When the lithium niobium oxide Li7NbO6 (R3, no. 146) is calculated with r2SCAN, the bulk/shear modulus ratio is 1.63, the longitudinal sound velocity v_L is 7.75 km/s, the speed of sound (transverse waves) is 4.50 km/s, the average sound speed v_avg is 5.00 km/s, the Debye temperature T_D is 711 K and the κ_L,min is 2.1 W/mK.